SrCdAsH (P63mc)
functional: r2SCAN meta-GGA
hole mass (in the ab plane): 0.59 m_e
hole mass (along c): 1.1 m_e

Li4SrSb2 (R-3m, No. 166)
functional: r2SCAN meta-GGA
hole mass (in the ab plane): 0.33 m_e
hole mass (along c): 1.4 m_e